DFT results

reaction Ir(cod)(Cp)* + O* → Ir(cod)* + cyclo[CH(O)CHCHCHCH]* on Ir(211), cod: 1,5-cyclooctadiene
functional: rev-vdW-DF2
remark: this method missed its lab check; an adsorbate's ring lies on the surface, and has nearly left its metal; the saddle is only one stage's, and another may be higher; the barrier may be far too high, as the path may not begin at the reactant's lowest pose; DFT didn't follow the whole path
activation energy Ea (reference: reactants adsorbed separately): 2.75 eV